[harmonic transition-state theory on r2SCAN+rVV10//rev-vdW-DF2] CHCHCHCC(ads) → CHCHCH(ads) + C2(ads) on hexagonal MoSi2(10-11) (Si termination) (remark: the same calculation in rev-vdW-DF2 missed its lab check on barriers): log10 of the rate constant of the forward reaction in s⁻¹ at 200 °C = -11.3, log10 of the rate constant of the forward reaction in s⁻¹ at 300 °C = -7.0, log10 of the rate constant of the forward reaction in s⁻¹ at 400 °C = -4.0, log10(k_rev/s⁻¹) at 300 °C, per site at unit coverages = -2.9
[rev-vdW-DF2 on r2SCAN+rVV10 geometries] amorphous Al2SiO5, reaction Al-O + HF → Al-F + H-O of one molecule with one Al-O bond, at one 1.75 Å bond picked as typical, with the attacked Al bonded to 4 O, and the leaving O to 3 Al at angles of 93° and 146° to the bond (remark: not checked against measurements; a learned potential made the glass; the search is unsure in glasses with a metal): energy of the pre-reaction complex relative to the gas-phase molecule and the bare glass = -0.47 eV
[r2SCAN+rVV10] SiH4/(2×2)-O/Pt(111) with a quarter monolayer of fcc-site O, coverage 0.94 per nm², intact (remark: at best metastable, as a reacted form is lower in r2SCAN+rVV10): net charge of the adsorbed species by Bader partitioning = 0.01 e, adsorbate-induced work-function shift, Δφ = -0.12 eV
[ωB97M-V//PBE0-D3(BJ)] gas-phase reaction SiMe3(SiMe3) → SiMe3 + SiMe3: DH_298 (bond dissociation enthalpy) = 338.4 kJ/mol, Gibbs energy change on reaction at 298 K and 1 bar = 283 kJ/mol, Gibbs energy change on reaction at 500 K and 1 bar = 243 kJ/mol, Gibbs energy change on reaction at 700 K and 1 bar = 204 kJ/mol
[rev-vdW-DF2] reaction Mo(PhEt)2* → Mo(PhEt)* + PhEt* on Mo(321), PhEt: ethylbenzene (remark: this method puts whole depositions too far uphill): ΔEr (each adsorbed species calculated separately) = -0.47 eV
[transition-state theory on HSE06-D3(BJ)//r2SCAN+rVV10] m-ZrO2(-111) hydroxylated with 4.5 bridging OH nm⁻², reaction O-H* + Zr(NMe2)4 → O-Zr(NMe2)3* + HNMe2 (Zr(NMe2)4 = tetrakis(dimethylamido)zirconium) at a full inhibitor layer of acetic acid (bound by AcOH + OH* → C2H3O2* + H2O; 4.5 per nm²), less one molecule per cell,, 1.33 nm² cell, gas at 10 Pa (remark: not checked against measurements; an unconfirmed saddle; with estimated vibrations): log10 of the net turnover frequency in s⁻¹ at 150 °C, neglecting competing reactions = 4.2, log10 of the net turnover frequency in s⁻¹ at 250 °C, neglecting competing reactions = 4.1, log10 of the net turnover frequency in s⁻¹ at 350 °C, neglecting competing reactions = 3.4
[HSE06 ΔSCF on r2SCAN+rVV10 geometries] gaseous tetramethoxygermane (Ge(OMe)4), O atom (bonded to C and Ge; one of 4 alike), isolated molecule: oxygen 1s ionisation energy referred to the vacuum level and calibrated against one measured line = 537.85 eV, oxygen 1s core-electron binding energy shift (ΔCEBE) from O bonded to 2 H in gaseous H2O = -2.05 eV
[a collision-limit estimate on ωB97M(2)//PBE0-D3(BJ)] gas-phase reaction ZnMe(Me-amd) → ZnMe + Me-amd, Me-amd: N,N'-dimethylacetamidinato (remark: not checked against measurements): log10 of the upper-bound first-order rate constant (s⁻¹) in the high-pressure limit at 200 °C = -22.5, log10 of the upper-bound first-order rate constant (s⁻¹) in the high-pressure limit at 300 °C = -15.3, log10 of the upper-bound first-order rate constant (s⁻¹) in the high-pressure limit at 400 °C = -10.3
[HSE06 ΔSCF on r2SCAN+rVV10 geometries] bare (0001) face of beta-Si3N4, surface N atom (bonded to 2 Si, and to C of the adsorbate; 0.3 Å below the adsorbate-free surface's top heavy atom; one of 3 alike) beside intact adsorbed pyridine, coverage 0.67 per nm² (remark: its lab check passed, but had no case like this; the surface is metastable, as it has a lower form): N 1s core-electron binding energy (CEBE) from the adsorbate-free substrate's vacuum level on a scale anchored to one measured line = 402.90 eV, N 1s chemical shift referenced to the substrate's own N 1s line = 0.24 eV
[r2SCAN + T-matrix and Boltzmann transport] zinc-blende AlAs (F-43m), V on Al's site, neutral, 2 unpaired electrons, 1e20 defects/cm³ (remark: this method missed its lab check; leaves out scattering by the defect's spin or reorientation): average rate of phonon scattering by defects at 0.5 THz from bond-stiffness changes alone = 0.010 ns⁻¹, average rate of phonon scattering by defects at 1 THz from bond-stiffness changes alone = 0.18 ns⁻¹, average rate of phonon scattering by defects at 1.5 THz from bond-stiffness changes alone = 1.1 ns⁻¹, average rate of phonon scattering by defects at 2 THz from bond-stiffness changes alone = 4.4 ns⁻¹, average rate of phonon scattering by defects at 3 THz from bond-stiffness changes alone = 25 ns⁻¹, average rate of phonon scattering by defects at 4 THz from bond-stiffness changes alone = 19 ns⁻¹
[r2SCAN+rVV10] restructured amorphous InGaZnO4 surface bearing OH groups following uptake of 5.2 HF per nm², 1.16 nm² cell (remark: a rebuilt layer, which a real surface needn't reach; one patch of a glass that a learned potential made): vacuum potential energy step change from the unmodified surface, relative to the deep-slab potential = 0.82 eV
[r2SCAN+rVV10//rev-vdW-DF2] decomposition of adsorbed CHCCHCHCCHO to adsorbed CHCCHCHC and adsorbed HCO on the W(110) surface (remark: the same calculation in rev-vdW-DF2 missed its lab check): energy barrier for the surface reaction from the adsorbed initial state = 0.85 eV
[r2SCAN] amorphous In-Ga-Zn oxide (In:Ga:Zn = 5:1:3), O atom (neighbours Zn at 2.00 Å (which has 4 O), In at 2.17 Å (6 O), In at 2.17 Å (5 O), In at 2.20 Å (5 O); 2.75 Å from the defect) at an O vacancy (charge +2; the missing O was bonded to 3 In and 1 Zn; nearest metals In at 2.3 Å, In at 2.3 Å, Zn at 2.6 Å, In at 2.6 Å and In at 3.7 Å) (remark: not checked against measurements; a learned potential made the glass; without the cell's charged background, about 0.2 eV higher per unit of positive charge; with the core hole its sign may differ): initial-state O 1s binding energy relative to the average for oxygen in the defect-free film = 0.18 eV, initial-state oxygen 1s core-electron binding energy minus that of the same atom without the defect = 0.69 eV
[LDA] wz-AlN with La on 16.7% of all cation sites, ordered into alternate cation layers along c, stress-free, Al40La8N48 cell: ε11^S (static, ⊥ c) = 12.12, static dielectric constant parallel to c at constant strain, ε∥^S = 12.21
[PBE0-D3(BJ)] gas-phase reaction SiF3(NEt2) → SiF3(NHEt) + C2H4 (remark: not checked against measurements): reaction enthalpy change, ΔH_rxn (298 K) = 86.4 kJ/mol, molar reaction entropy Δ_rS_m at 298 K and 1 bar = 167 J/(mol K)
[ωB97M-V/C-PCM//B3LYP-D4] the aqueous oxidation of the Si-Si bond of SiH2(OH)-Si(SiH3)3 (a cluster model of silicon) by HO2⁻, 3 further explicit waters, etchant at 1 mol/L, multistep oxidation (remark: this method missed its lab check): ΔG of the reactant complex vs. separated reactants (25 °C) = -17.4 kJ/mol, activation free energy from the separated reactants to the first transition state (Si–O bond formation) at 25 °C = 13.5 kJ/mol, Gibbs free energy change for forming the intermediate adduct from the separated reactants at 25 °C = -11.2 kJ/mol, ΔG(isolated reactants → TS2) at 25 °C (Si-O forms while Si-Si and O-O break in TS2) = 1.1 kJ/mol, product-complex free energy at 25 °C, referenced to the free reactants = -514.1 kJ/mol
[r2SCAN ΔSCF on r2SCAN+rVV10 geometries] hydroxylated wurtzite ZnO(0001), with 5.6 bridging OH per nm², surface Zn atom (bonded to 3 O, and to N of the adsorbate; 0.7 Å below the adsorbate-free surface's top heavy atom) beside the adsorbed product of the step O-H* + Hf(NMe2)4 → O-Hf(NMe2)3* + HNMe2, coverage 0.92 per nm² (remark: its lab check passed, but had no case like this; the slab has an unscreened polarization field; the slab's own field lowers the top's lines by roughly 0.2 eV against the substrate's; the product may have lower forms): Zn 2p3/2 chemical shift referenced to the substrate's own Zn 2p3/2 line = 0.03 eV, Zn 2p3/2 core-level shift excluding final-state screening, relative to the same line of the substrate = -0.29 eV
[r2SCAN] zinc-blende GaAs (F-43m), vacancy of As, charge +3 (remark: such values missed their lab check; one k-point can split like atoms by about 0.3 eV): initial-state As 3d BE shift vs. the perfect crystal (avg. of 12 atoms, 4.1 Å from defect center) = 0.78 eV
[r2SCAN with HSE06 band edges] baddeleyite-type hafnium dioxide, Cu_i center (remark: a lower state may be missing; less sure for a partly filled d or f shell; the host's gap may be too narrow): charge-state transition level (3+/2+) referenced to the VBM = 0.92 eV, charge-state transition level (3+/2+) under the CBM = 4.76 eV, charge-state transition level (2+/1+) referenced to the VBM = 2.31 eV, charge-state transition level (2+/1+) under the CBM = 3.38 eV, charge-state transition level (1+/1-) referenced to the VBM = 4.69 eV, charge-state transition level (1+/1-) under the CBM = 0.99 eV
[LDA on r2SCAN+rVV10 geometries] wz-AlN with V_Al at the 180° DW on (10-10), the zigzag inversion boundary IDB*, charge -3, one defect per 185 Å² of wall, wall moving held flat (remark: not checked against measurements; uncorrected for its images' field, which can attract the wall): ΔE‡ of the domain-wall step through the defect, easier direction = 3.899 eV, migration barrier for the domain-wall step through the defect, harder direction = 4.917 eV, Ea for domain-wall motion past the defect (overall, easy direction) = 6.499 eV, overall activation energy for the domain wall to cross the defect, harder direction = 6.499 eV
[PBEsol (partly with r2SCAN force constants) + T-matrix and Boltzmann transport] B1 magnesium monoxide, Mn_Mg center, charge +2, 3 unpaired electrons, no free-carrier scattering, 1e20 defects/cm³ (remark: the same calculation in r2SCAN missed its lab check on dopants that give free carriers; the defect's scattering is probably a little low; leaves out scattering by the defect's spin or reorientation): κL at 200 K = 66.6 W/(m K), κL at 400 K = 33.3 W/(m K), κL at 600 K = 21.7 W/(m K)
[CCSD(T)//ωB97X-D3(BJ)] gaseous TaF2Cl3, name: trichlorodifluorotantalum (remark: not checked against measurements): vertical ionisation energy (VIE) = 12.48 eV, adiabatic ionization potential = 10.79 eV, vertical first electron affinity = 1.49 eV, electron affinity E(optimized neutral) − E(optimized anion) = 2.34 eV, vertical electron detachment energy of the anion = 2.77 eV
[r2SCAN + Boltzmann transport with a constant mean free path] Hf2Be17 (R-3m), r2SCAN structure (remark: not checked against measurements): orbital MR (B ⊥ I, Bλ = 100 T nm, three-axis average) = 3.2 %, orbital MR (B ⊥ I, Bλ = 1000 T nm, three-axis average) = 64 %, longitudinal orbital MR (three-axis average, field × mean free path = 100 T nm) = 1.8 %, longitudinal orbital MR (three-axis average, field × mean free path = 1000 T nm) = 29 %
[HSE06 on r2SCAN geometries] amorphous In-Zn oxide (In:Zn = 1:1), In atom (bonded to 5 O; to 6 O without the defect; 2.38 Å from the defect) at an O vacancy holding one H (charge +1; as H on metal; the missing O was bonded to 4 In; nearest metals In at 2.1 Å, In at 2.1 Å, In at 2.4 Å, In at 2.5 Å and In at 3.6 Å) (remark: such values missed their lab check, which had only other elements; a learned potential made the glass): ¹¹⁵In quadrupole coupling C_Q (eQV_zz/h) = 260 MHz
[r2SCAN] elemental tantalum (No. 229), freestanding 1.16-nm-thick (100)-oriented thin film, 7 atomic layers, 300 K, current along [011] (remark: not checked against measurements): ballistic conductance per unit width = 14.8 G₀/nm, Sharvin conductance per unit cross section GSh/A = 0.993 ×10¹⁵ S/m², area-normalized ballistic conductance relative to bulk = 0.584, relative conductivity σ/σ_bulk (constant-τ approximation, same τ for both) = 0.467
[r2SCAN] amorphous phase of In-Ga-Zn-O with 3:1:1 cation stoichiometry, Ga atom (neighbours O at 1.86, 1.87, 1.94 and 1.96 Å; H at 1.67 Å; nearest metal Ga at 3.07 Å; 1.67 Å from the defect) at interstitial H (charge -1; as H on metal; nearest metals Ga at 1.7 Å, In at 1.8 Å, Zn at 2.7 Å, In at 3.2 Å and In at 3.3 Å) (remark: such values missed their lab check; a learned potential made the glass; usually not the lowest form at this charge; the sign means little, as η is near 1): ⁷¹Ga NMR quadrupolar coupling parameter C_Q = -17.5 MHz, electric field gradient asymmetry parameter = 0.97
[B2GP-PLYP-D3(BJ)//ωB97X-D3(BJ)] the gas-phase dissociative ionization e⁻ + GeH2(OMe)2 → GeH(OMe)2⁺ + H + 2 e⁻ (remark: not checked against measurements): reaction threshold energy from thermochemistry at 0 K = 10.39 eV
[binary-encounter-Bethe (BEB) theory on Hartree-Fock orbitals with an ωB97M-V threshold] gaseous SeOCl2, name: dichlorooxoselenium (remark: not checked against measurements): electron-impact ionisation rate coefficient for Maxwellian electrons at kT = 2 eV = 1.2e-16 m³/s, electron-impact ionisation rate coefficient for Maxwellian electrons at kT = 3 eV = 1.3e-15 m³/s, electron-impact ionisation rate coefficient for Maxwellian electrons at kT = 5 eV = 1.1e-14 m³/s, electron-impact ionisation rate coefficient for Maxwellian electrons at kT = 10 eV = 6.3e-14 m³/s
[LAK + Landauer transport] Σ25 (534)[11-2] symmetric tilt grain boundary in fcc Ir (remark: the same calculation in r2SCAN missed its lab check): area-normalized resistance = 0.620 fΩ m², 1 − T̄ (T̄ = mean electron transmission probability) = 54.2 %, Landauer G/A = 0.8734 ×10¹⁵ S/m²
[r2SCAN] InGaZnO4:Al (R3m, 11.1% substitution on the Zn site, [Al] = 1.4×10²¹ cm⁻³), crystal with Ga and Zn in separate layers, periodic array of neutral dopants, at the undoped r2SCAN lattice, no spin-orbit coupling (remark: not checked against measurements): Fermi level relative to the conduction band minimum in the rigid-band model of the undoped host with the same number of electrons = 1.338 eV, rigid-band density of states at the Fermi level of the undoped host at the same electron concentration = 2.1e+21 per eV per cm³
[r2SCAN] sphalerite-type AlN with Ca and Si occupying 12.5% and 12.5% of the cation sublattice, respectively, stress-free, one quasi-random Al36Ca6Si6N48 cell (remark: the same calculation in HSE06 missed its lab check): computed bandgap (counting any defect levels) = 2.7 eV
[PBEsol] Ruddlesden-Popper Ca3Hf2O7, stress-free, space group Cmc21, the ideal Ruddlesden-Popper cell's axes a ≤ b (remark: the same calculation in PBEsol on the r2SCAN+rVV10 structure missed its lab check): a-axis high-frequency permittivity ε∞ = 4.22, high-frequency dielectric constant along b = 4.22, c-axis electronic dielectric constant = 4.14